## hexagonal Ba2Ag6Zn3 (space group P-62m)
DFT (r2SCAN) results
EFG tensor eigenvalue Vzz for Ba: 2.55 ×10²¹ V/m²
electric field gradient asymmetry η at the barium nucleus: 0.00
unsigned quadrupole coupling constant (QCC) of Ba: 14.5 MHz
highest NQR transition frequency for Ba: 7.27 MHz
EFG tensor eigenvalue Vzz for Zn: 3.68 ×10²¹ V/m²
electric field gradient asymmetry η at the zinc nucleus: 0.77

## monoclinic Na2Tl3AgCl6 (space group C2/m)
r2SCAN+rVV10 results
EFG tensor eigenvalue Vzz for Na: 0.23 ×10²¹ V/m²
electric field gradient asymmetry η at the sodium nucleus: 0.01
unsigned quadrupole coupling constant (QCC) of Na: 0.577 MHz
highest NQR transition frequency for Na: 0.289 MHz
EFG tensor eigenvalue Vzz for Ag: 1.36 ×10²¹ V/m²
electric field gradient asymmetry η at the silver nucleus: 0.12

## tetragonal Zr4MnIr3 (space group I4/mmm)
DFT (r2SCAN) results
EFG tensor eigenvalue Vzz for Zr: -2.16 ×10²¹ V/m²
electric field gradient asymmetry η at the zirconium nucleus: 0.43
unsigned quadrupole coupling constant (QCC) of Zr: 9.21 MHz
highest NQR transition frequency for Zr: 2.67 MHz
EFG tensor eigenvalue Vzz for Mn: 0.26 ×10²¹ V/m²
electric field gradient asymmetry η at the manganese nucleus: 0.00

## BaMn4Sb12 (space group Im-3)
r2SCAN+rVV10 results
EFG tensor eigenvalue Vzz for Ba: -1.91 ×10²¹ V/m²
electric field gradient asymmetry η at the barium nucleus: 0.90
unsigned quadrupole coupling constant (QCC) of Ba: 10.9 MHz
highest NQR transition frequency for Ba: 6.13 MHz
EFG tensor eigenvalue Vzz for Mn: -0.33 ×10²¹ V/m²
electric field gradient asymmetry η at the manganese nucleus: 0.99

## Ti2IrS6 (space group C2/m)
r2SCAN+rVV10 results
EFG tensor eigenvalue Vzz for Ti: -3.52 ×10²¹ V/m²
electric field gradient asymmetry η at the titanium nucleus: 0.49
unsigned quadrupole coupling constant (QCC) of Ti: 21.0 MHz
highest NQR transition frequency for Ti: 4.39 MHz

## ZrCrB2 (space group Amm2)
DFT (r2SCAN) results
EFG tensor eigenvalue Vzz for Zr: 2.90 ×10²¹ V/m²
electric field gradient asymmetry η at the zirconium nucleus: 0.90
unsigned quadrupole coupling constant (QCC) of Zr: 12.4 MHz
highest NQR transition frequency for Zr: 3.32 MHz
EFG tensor eigenvalue Vzz for Cr: 2.11 ×10²¹ V/m²
electric field gradient asymmetry η at the chromium nucleus: 0.29

## orthorhombic Ba2SrWN4 (space group Pmn21)
DFT (r2SCAN) results
EFG tensor eigenvalue Vzz for Ba: -10.4 ×10²¹ V/m²
electric field gradient asymmetry η at the barium nucleus: 0.47
unsigned quadrupole coupling constant (QCC) of Ba: 59.4 MHz
highest NQR transition frequency for Ba: 30.7 MHz
EFG tensor eigenvalue Vzz for Sr: 3.80 ×10²¹ V/m²
electric field gradient asymmetry η at the strontium nucleus: 0.38

## Zr3Ag2Ga4 (space group C2/m)
DFT (r2SCAN) results
EFG tensor eigenvalue Vzz for Ag: 4.83 ×10²¹ V/m²
electric field gradient asymmetry η at the silver nucleus: 0.02

## monoclinic LaAu2In3 (space group C2/m)
DFT (r2SCAN) results
EFG tensor eigenvalue Vzz for La: 10.4 ×10²¹ V/m²
electric field gradient asymmetry η at the lanthanum nucleus: 0.48
unsigned quadrupole coupling constant (QCC) of La: 51.6 MHz
highest NQR transition frequency for La: 10.8 MHz

## orthorhombic WMoB (space group Fmmm)
DFT (r2SCAN) results
EFG tensor eigenvalue Vzz for B: 1.19 ×10²¹ V/m²
electric field gradient asymmetry η at the boron nucleus: 0.09
unsigned quadrupole coupling constant (QCC) of B: 1.16 MHz
highest NQR transition frequency for B: 0.582 MHz

## Cu3MgTe4 (space group P-43m)
DFT (r2SCAN) results
EFG tensor eigenvalue Vzz for Cu: -1.30 ×10²¹ V/m²
electric field gradient asymmetry η at the copper nucleus: 0.00
unsigned quadrupole coupling constant (QCC) of Cu: 6.90 MHz
highest NQR transition frequency for Cu: 3.45 MHz
EFG tensor eigenvalue Vzz for Mg: 0.00 ×10²¹ V/m²
EFG tensor eigenvalue Vzz for Te: -11.5 ×10²¹ V/m²

## monoclinic Ag3Mn2Br8 (space group C2/m)
r2SCAN+U+rVV10 results
EFG tensor eigenvalue Vzz for Mn: -2.20 ×10²¹ V/m²
electric field gradient asymmetry η at the manganese nucleus: 0.22
unsigned quadrupole coupling constant (QCC) of Mn: 17.5 MHz
highest NQR transition frequency for Mn: 5.21 MHz